[r2SCAN+rVV10] copper bismuthate (No. 97): density = 8.55 g/cm³, energy above competing phases = 211 meV/atom, cohesive energy = 3.95 eV/atom, states at Fermi level = 0.13 per eV per atom; vs experiment: Bi2CuO4 (kusachiite, P4/ncc): density 8.5 g/cm³
[r2SCAN] Na2Cu6S5 (No. 119): density = 4.61 g/cm³, energy above competing phases = 60 meV/atom, cohesive energy = 3.59 eV/atom, states at Fermi level = 0.51 per eV per atom
[PBE] LiGeSiN3 (No. 9): density = 3.90 g/cm³, energy above competing phases = 4 meV/atom, cohesive energy = 5.00 eV/atom
[r2SCAN] La2Cu2O5 (C2/c): density = 6.75 g/cm³, energy above competing phases = 53 meV/atom, cohesive energy = 5.66 eV/atom